DFT results

When rhombohedral cadmium beryllium telluride CdBe$_3$Te$_4$ (R3m) is calculated with PBEsol, the volume per atom is 24.8 Å³/atom.
We ran r2SCAN+rVV10 on cubic aluminum nickel antimonide AlNi$_4$Sb (F$\bar{4}$3m) and found that its volume per atom is 12.6 Å³/atom.